Computed values

DFT-r2SCAN gives In1 Mg2 Pd1 (P4/mmm) (remark: doubtful: the cell and its end members may not have kept one structure) an energy of mixing from Pd3In and Mg3In in the Pm-3m structure of -176.7 meV/atom.
HSE12s gives In2 Mg5 Pd1 (I4/mmm) (remark: doubtful: it includes the strain energy of another functional's geometry) an energy of mixing from Pd3In and Mg3In in the Pm-3m structure of -50.43 meV/atom.
DFT-PBEsol predicts that In1 Mg1 Pd2 (P4/mmm) (remark: doubtful: the cell and its end members may not have kept one structure) has an energy of mixing from Pd3In and Mg3In in the Pm-3m structure of -330.9 meV/atom.